Task: estimate the r2SCAN result for Sc2Cr2C3 (C2/m).
Answer: DOS(EF) 0.29 per eV per atom

Task: estimate the r²SCAN+rVV10 result for YSc2Sb (Cmcm, orthorhombic).
Answer: DOS(EF) 0.56 per eV per atom